{"compound": "cubic BP(110)/monoclinic SrNb2O6(010) interface, coincidence cell 2", "method": "r2SCAN+rVV10", "work of separation [J/m²]": 1.06, "shortest distance across [Å]": 1.43, "interface dipole [eV]": 1.96}
{"compound": "R3m CsGeI3(11-20) on Fm-3m RbI(110)", "method": "r2SCAN+rVV10", "work of separation [J/m²]": 0.146, "shortest distance across [Å]": 3.01, "interface dipole [eV]": 0.659}
{"compound": "Cmcm V2B3(010) on P42/nmc HfO2(100)", "method": "r2SCAN+rVV10", "remark": "this method failed a lab check: work of separation", "work of separation [J/m²]": 2.50}
{"compound": "Cd on amorphous HfSiO4", "method": "r2SCAN with HSE06 band edges", "remark": "a learned potential made the glass; doubtful", "hole barrier [eV]": 4.74}
{"compound": "monoclinic ZnSiO3(100) covered by trigonal La2O3(0001)", "method": "r2SCAN+rVV10 with HSE06 band edges", "valence offset (film less substrate) [eV]": 1.18, "conduction offset (film less substrate) [eV]": 0.905}
{"compound": "orthorhombic SrZnO2(001)/tetragonal ZnSnAs2(101) interface", "method": "r2SCAN+rVV10", "work of separation [J/m²]": 1.04, "shortest distance across [Å]": 1.96, "interface dipole [eV]": -1.23}
{"compound": "α-Li2O(111)/orthorhombic LaInO3(110) interface", "method": "r2SCAN+rVV10", "work of separation [J/m²]": 0.848, "shortest distance across [Å]": 1.82, "interface dipole [eV]": -0.563}
{"compound": "Ir(111) in contact with orthorhombic perovskite-type SrHfO3(001)", "method": "r2SCAN+rVV10", "spacing [Å]": 2.02}
{"compound": "P21/c HfO2(11-1) on I4/mmm Ca4Bi2O(001)", "method": "r2SCAN+rVV10 with HSE06 band edges", "valence offset (film less substrate) [eV]": -4.87, "conduction offset (film less substrate) [eV]": -0.132}
{"compound": "junction between SrSnO3 and PbSnO3, strained to SrHfO3 (001)", "method": "a dielectric-dependent hybrid + spin-orbit coupling", "hole barrier from the first layer into the second [eV]": -1.16, "calculated first layer's gap [eV]": 4.11, "calculated second layer's gap [eV]": 3.03}
{"compound": "cubic Rb2O(111)/triclinic In4Sn3O12(001) interface", "method": "r2SCAN+rVV10", "work of separation [J/m²]": 1.11, "shortest distance across [Å]": 2.04, "interface dipole [eV]": -3.70}
{"compound": "cubic CaO(100) covered by CaFe2O4-type SrY2O4(001)", "method": "r2SCAN+rVV10 with HSE06 band edges", "valence offset (film less substrate) [eV]": -0.298, "conduction offset (film less substrate) [eV]": -0.309}
{"compound": "cubic LaMg(100)/tetragonal AgAlSe2(101) interface", "method": "r2SCAN+rVV10", "remark": "this method failed a lab check: work of separation", "work of separation [J/m²]": 2.06}
{"compound": "junction between InxAl1−xN (x = 0.125) and GaN, strained to In0.125Al0.875N (10−10)", "method": "HSE06 + spin-orbit coupling", "remark": "this method failed a lab check: barrier for holes", "hole barrier from the first layer into the second [eV]": -0.578}
{"compound": "NaCl-type NaI(100)/cubic Bi4Si3O12(100) interface", "method": "r2SCAN+rVV10", "shortest distance across [Å]": 2.20}
{"compound": "cubic Ge(110) covered by cubic perovskite KTaO3(110)", "method": "r2SCAN+rVV10 with HSE06 band edges", "valence offset (film less substrate) [eV]": -3.83, "conduction offset (film less substrate) [eV]": -1.08}
{"compound": "cubic LaZn(100) on a rhombohedral BaTiF6(10-10) substrate", "method": "r2SCAN+rVV10 with HSE06 band edges", "remark": "this method failed a lab check: a barrier's change between two metals on one substrate", "electron barrier [eV]": 0.475, "hole barrier [eV]": 6.16}
{"compound": "PbRe2O6", "space_group": "R-3m", "system": "no spin", "method": "r2SCAN meta-GGA", "formation energy [eV/atom]": -1.63}
{"compound": "Al5Cu2Y", "space_group": "Immm", "method": "r2SCAN meta-GGA", "net magnetic moment [μB/atom]": 0.00}
{"compound": "tetragonal Ag2BaGeS4(001)/cubic C(100) interface", "method": "r2SCAN+rVV10", "work of separation [J/m²]": 1.01, "shortest distance across [Å]": 1.84, "interface dipole [eV]": -1.13}
{"compound": "hexagonal V2AlC(0001) on a zircon-type YVO4(110) substrate", "method": "r2SCAN+rVV10 with HSE06 band edges", "remark": "this method failed a lab check: a barrier's change between two metals on one substrate", "electron barrier [eV]": 0.378, "hole barrier [eV]": 4.08}
{"compound": "hexagonal ZrB2(0001)/cubic ZnSe(111)A interface, coincidence cell 3", "method": "r2SCAN+rVV10", "shortest distance across [Å]": 2.66, "interface dipole [eV]": 1.29}
{"compound": "fcc Ni(100)/C11b TaNi2(001) interface", "method": "r2SCAN+rVV10", "work of separation [J/m²]": 4.37, "shortest distance across [Å]": 2.20, "contact potential [eV]": -0.207}
{"compound": "cubic ZnS(110) covered by bixbyite Dy2O3(110)", "method": "r2SCAN+rVV10 with HSE06 band edges", "remark": "4f levels left out", "valence offset (film less substrate) [eV]": -1.53, "conduction offset (film less substrate) [eV]": 0.559}
{"compound": "rhombohedral NiS(02-21)/tetragonal Mn2Au(001) interface, coincidence cell 2", "method": "r2SCAN+rVV10", "work of separation [J/m²]": 2.82, "shortest distance across [Å]": 2.34, "contact potential [eV]": 1.50}
{"compound": "tetragonal YB4(100)/orthorhombic Cu2GeTe3(101) interface", "method": "r2SCAN+rVV10", "work of separation [J/m²]": 2.03, "shortest distance across [Å]": 2.00, "contact potential [eV]": -0.894}
{"compound": "I4/m Nb5Te4(100) on I41/amd WB(001)", "method": "r2SCAN+rVV10", "work of separation [J/m²]": 1.28, "shortest distance across [Å]": 2.30, "contact potential [eV]": -0.631}
{"compound": "columbite-type MgNb2O6(100) covered by α-Li2O(111)", "method": "r2SCAN+rVV10 with HSE06 band edges", "valence offset (film less substrate) [eV]": 1.54, "conduction offset (film less substrate) [eV]": 3.03}
{"compound": "monoclinic La2Si2O7(001) covered by 4H-CdBr2(0001) [4H polytype]", "method": "r2SCAN+rVV10 with HSE06 band edges", "valence offset (film less substrate) [eV]": -1.01, "conduction offset (film less substrate) [eV]": -4.07}
{"compound": "tetragonal RbAlF4(001) covered by scheelite-type CaWO4(001)", "method": "r2SCAN+rVV10 with HSE06 band edges", "valence offset (film less substrate) [eV]": -1.01, "conduction offset (film less substrate) [eV]": -5.09}
{"compound": "I4/m Ti4O5(001) on Pm-3m ScPt3(100)", "method": "r2SCAN+rVV10", "work of separation [J/m²]": 3.93, "shortest distance across [Å]": 2.38, "contact potential [eV]": -3.15}
{"compound": "hexagonal MoSe2(0001) covered by B1 NaH(100)", "method": "r2SCAN+rVV10 with HSE06 band edges", "valence offset (film less substrate) [eV]": 0.0193, "conduction offset (film less substrate) [eV]": 3.51}